Computed values

At the BEEF-vdW level, Ba2Li2Se5Zr (C2/m, no. 12) shows a mean electron mass of 0.55 electron masses. According to DFT-r2SCAN, SiAsN (P213) has a mean electron mass of 0.29 electron masses.